K8Na3Tl13 in R-3m
functional: optB88-vdW
average DOS within approximately ±0.4 eV of the Fermi level: 0.474 states/eV per atom

CoNi2Ga6 in P-3m1, gold atom occupying a nickel lattice site, substituted fraction x = 1/8
functional: HSE12s
average DOS within approximately ±0.4 eV of the Fermi level: 0.379 states/eV per atom

ZrNiAuAl in P-6m2, neutral gold-on-aluminum antisite defect, 32 atoms per supercell
functional: r²SCAN
average DOS within approximately ±0.4 eV of the Fermi level: 0.459 states/eV per atom

Pt2Cu in P3m1
functional: HSE
average DOS within approximately ±0.4 eV of the Fermi level: 0.511 states/eV per atom

CaMg2Cu4 in I4/mmm
functional: r²SCAN+D3(BJ)-ATM
average DOS within approximately ±0.4 eV of the Fermi level: 0.364 states/eV per atom

TaIr in Pmma, antimony atom occupying a tantalum lattice site (site 1 of 2), substituted fraction x = 1/12
functional: r²SCAN-L
average DOS within approximately ±0.4 eV of the Fermi level: 0.732 states/eV per atom

Ti2NbRu6Al3 in C2/m, neutral vacancy on the ruthenium sublattice (next to 4 Al, 2 Nb and 2 Ti), 24 atoms per supercell
functional: HSE12
average DOS within approximately ±0.4 eV of the Fermi level: 0.362 states/eV per atom

Ta3TiV2C6 in P3m1
functional: optB86b-vdW
average DOS within approximately ±0.4 eV of the Fermi level: 0.415 states/eV per atom

Pd6Al in R-3
functional: revTPSS
average DOS within approximately ±0.4 eV of the Fermi level: 1.048 states/eV per atom

Ti2ZnAl3 in P63/mmc, neutral Zn-on-Ti antisite, 36-atom cell
functional: HSE
average DOS within approximately ±0.4 eV of the Fermi level: 0.381 states/eV per atom

SrCu7O12 in Im-3, neutral vacancy on the oxygen sublattice, 40 atoms per supercell
functional: GGA-PBEsol
average DOS within approximately ±0.4 eV of the Fermi level: 0.561 states/eV per atom

ordered Hf0.5Zr0.5AsS in C2, phosphorus atom occupying an arsenic lattice site, substituted fraction x = 1/10
functional: r²SCAN+SOC
average DOS within approximately ±0.4 eV of the Fermi level: 0.161 states/eV per atom

TiTaNbRu3 in P4mm, neutral niobium-on-tantalum antisite defect, 24 atoms per supercell
functional: TM
average DOS within approximately ±0.4 eV of the Fermi level: 0.749 states/eV per atom

TiTe2 in P63mc, bismuth atom occupying a tellurium lattice site (site 1 of 2), substituted fraction x = 1/16
functional: r²SCAN+D3(BJ)
average DOS within approximately ±0.4 eV of the Fermi level: 0.452 states/eV per atom

TaNb2N3 in P-3m1
functional: HSE
average DOS within approximately ±0.4 eV of the Fermi level: 0.141 states/eV per atom

BaIn2Sb in P4mm, Sn substituting for In, 1 in 16
functional: HSEsol
average DOS within approximately ±0.4 eV of the Fermi level: 0.269 states/eV per atom

4Hb-TaSe2 in P63/mmc, palladium atom occupying a tantalum lattice site (site 2 of 2), substituted fraction x = 1/12
functional: r²SCAN+D3(BJ)
average DOS within approximately ±0.4 eV of the Fermi level: 0.571 states/eV per atom

PtAu4 in I4/m, neutral Au vacancy, 30-atom cell
functional: HSE
average DOS within approximately ±0.4 eV of the Fermi level: 0.271 states/eV per atom

Y2Pt3Cu in P63/mmc, tantalum atom occupying an yttrium lattice site, substituted fraction x = 1/12
functional: HSEsol
average DOS within approximately ±0.4 eV of the Fermi level: 0.363 states/eV per atom

Ti3Ta2NbRu6 in P4mm, neutral ruthenium-on-titanium antisite defect (site 3 of 3), 24 atoms per supercell
functional: LDA
average DOS within approximately ±0.4 eV of the Fermi level: 0.915 states/eV per atom

Ba2Ti6O13 in C2/m, lanthanum atom occupying a titanium lattice site (site 3 of 3), substituted fraction x = 1/12
functional: r²SCAN
average DOS within approximately ±0.4 eV of the Fermi level: 0.272 states/eV per atom

InGa5N5Sb in P3m1
functional: GGA-PBEsol
average DOS within approximately ±0.4 eV of the Fermi level: 0.110 states/eV per atom

Ti6MoFe in I4/mmm, niobium atom occupying a molybdenum lattice site, substituted fraction x = 1/4
functional: GGA-PBEsol
average DOS within approximately ±0.4 eV of the Fermi level: 1.457 states/eV per atom

tetragonal ZnV2O4, magnesium atom occupying a vanadium lattice site, substituted fraction x = 1/8
functional: LDA
average DOS within approximately ±0.4 eV of the Fermi level: 0.581 states/eV per atom
near-EF spin polarization: -0.29 %
total spin moment ms of the cell: 1.157 μB
highest spin moment of any atom: 1.315 μB